Simulation summary

Within WC, In$_4$CsI$_5$ (R$\bar{3}$m) is found to have a hole mass (harmonic mean over directions) of 0.443 m_e, a shear modulus (Hill average) of 6.99 GPa, a Young's modulus (Hill average) of 18.78 GPa, an elastic constant C11 of 29.96 GPa and an elastic constant C12 of 11.65 GPa.

Al$_3$B$_2$P$_3$As$_2$ (R3m) was studied in r²SCAN, where its hole mass (harmonic mean over directions) equals 0.350 m_e.

K2Pb2AsP (R3m) was studied in GGA-PBEsol, where its hole mass (harmonic mean over directions) equals 0.428 m_e.

Sn$_5$MgO$_6$ (P4mm) ((001) biaxial strain, ε$_∥$ = +2%, ε$_⊥$ = 0) was studied in r²SCAN, where its hole mass (harmonic mean over directions) equals 1.423 m_e.

InScY$_6$N$_8$ (C2/m) was studied in r²SCAN, where its hole mass (harmonic mean over directions) equals 0.553 m_e.

Within r²SCAN+D3(BJ), C$_8$H$_{18}$N$_2$Te$_4$ (C2/m) (-1.5% biaxial strain parallel to (100)) is found to have a hole mass (harmonic mean over directions) of 1.056 m_e.

Within MS1, SrBr$_2$ (R$\bar{3}$m) is found to have a hole mass (harmonic mean over directions) of 1.017 m_e.

Within LDA, a 2D sheet of Pb$_2$SSe (biaxial in-plane strain ε = +0.8%) (remark: doubtful) is found to have a hole mass (harmonic mean over directions) of 0.154 m_e, an energy relative to the unstrained cell of 1.378 meV/atom and a mean in-plane stress, positive in tension of 0.641 N/m.

fergusonite NbLuO$_4$ (C2/c) (+1% axial strain in the [010] direction) was studied in GGA-PBEsol, where its hole mass (harmonic mean over directions) equals 1.745 m_e, its energy relative to the unstrained cell equals 0.734 meV/atom and its uniaxial stress, positive in tension equals 1.988 GPa.

SnC (P6$_3$mc) was studied in r²SCAN, where its hole mass (harmonic mean over directions) equals 0.237 m_e.

Within GGA-PBEsol, TlCaO$_6$I (P312) (remark: doubtful) is found to have a hole mass (harmonic mean over directions) of 3.655 m_e.

Within GGA-PBEsol, K2Na2PoSe (P4/nmm) (remark: doubtful) is found to have a hole mass (harmonic mean over directions) of 0.562 m_e.

Bi$_2$Te$_3$ (P$\bar{3}$m1) (+2% biaxial strain parallel to (0001)) was studied in mBEEF, where its hole mass (harmonic mean over directions) equals 0.395 m_e. Experimentally, unstrained Bi2Te3 (R-3m) has a hole mass of 0.2 m_e (300 K).

Within GGA-PBEsol, MoCs$_2$OBr$_5$ (I4mm) is found to have a hole mass (harmonic mean over directions) of 2.106 m_e and a largest spin moment on one atom of 0.802 μB.

Within WC, BaB$_2$HfO$_6$ (R$\bar{3}$) is found to have a hole mass (harmonic mean over directions) of 3.810 m_e.

Within GLLB-SC, InGaP2 (P3m1) is found to have a hole mass (harmonic mean over directions) of 0.289 m_e.

Within r²SCAN, orthorhombic-I ZrO$_2$ (-1.6% biaxial strain parallel to (001)) (remark: doubtful) is found to have a hole mass (harmonic mean over directions) of 2.179 m_e and an energy relative to the unstrained cell of 7.419 meV/atom.

NiAs-type BaO (P6$_3$/mmc) (-2% biaxial strain parallel to (10$\bar{1}$0)) was studied in HLE16, where its hole mass (harmonic mean over directions) equals 1.161 m_e.

Zn4SeSTe2 (Ama2, orthorhombic) was studied in GGA-PBEsol, where its hole mass (harmonic mean over directions) equals 0.233 m_e and its energy relative to the I-4 order equals 7.593 meV/atom.

Zn$_2$PbCaO$_2$S$_2$ (P3m1) was studied in vdW-DF-cx (remark: doubtful), where its hole mass (harmonic mean over directions) equals 0.524 m_e.

Within mBJ, CaB4O7 (Cmcm) (+1.2% biaxial strain in the (001) plane) is found to have a hole mass (harmonic mean over directions) of 3.402 m_e.

Within rVV10, C$_2$H$_6$Cl$_5$SeTa (Cmc2$_1$) is found to have a hole mass (harmonic mean over directions) of 3.472 m_e.

Within GGA-PBEsol, InCd$_2$LiSe$_4$ (I$\bar{4}$2m) (-1.5% biaxial strain parallel to (001)) is found to have a hole mass (harmonic mean over directions) of 0.289 m_e, an energy relative to the unstrained cell of 1.501 meV/atom and a mean in-plane stress, positive in tension of -0.581 GPa.

PdZrHfS$_6$ (P1) (+1% biaxial strain parallel to (010)) was studied in WC, where its hole mass (harmonic mean over directions) equals 0.781 m_e.